Calculations on tetragonal Mg2NiIr3Sn4 (P-4m2, no. 115) with r2SCAN yield a Sn 5p electron count per atom (filled states) of 2.9 and a centre of gravity of the occupied Sn 5p states with respect to the Fermi energy of -4.05 eV.